[BLYP] Mg₂Fe₃In (R3̄m, #166): mean density of states in a window of roughly ±0.2 eV centred on E_F = 0.842 states/eV per atom, electron spin polarization in an energy window around E_F = -47.59 %, highest spin magnetic moment among all atomic sites = 2.259 Bohr magnetons